DFT results

* SiO$_{2}$/4H-SiC (polar faces), Si vacancy (charge +2; 6.4 Å into the 4H-SiC from the interface at the C face (000-1) of 4H-SiC; nearest its centre are C at 0.5 Å, C at 1.6 Å and C at 1.6 Å) in a stack: PBEsol on HSE06 geometries (remark: atoms' shifts narrowly missed their lab check; one small model of the interface; atoms move off their sites) defect-induced initial-state C 1s core-level shift for one atom 0.5 Å from the defect center 4.22 eV, defect-induced C 1s XPS binding energy shift in the initial-state approximation for the one atom of the lower-valued of 2 types located 1.6 Å from the center of the defect 1.81 eV, defect-induced initial-state C 1s binding-energy shift averaged over 2 atoms 1.6 Å from the defect center (higher-valued of 2 site types at that distance) 1.89 eV, defect-induced initial-state Si 2p binding-energy shift averaged over 5 atoms 3.0 Å from the defect center (lower-valued of 2 site types at that distance) 0.85 eV, initial-state contribution to the defect-induced Si 2p binding-energy shift ΔE$_{B}$ of an individual atom 3.0 Å from the defect center (algebraically higher of 2 distinct shifts at that distance) 0.90 eV, defect-induced initial-state C 1s core-level shift for one atom 3.1 Å from the defect center 0.98 eV